Calculated properties

ZnAlAsTe in No. 160; LDA; V/N: 24.7 A^3/atom
TiSn3S6Se2 in R-3m; r²SCAN; V/N: 23.8 A^3/atom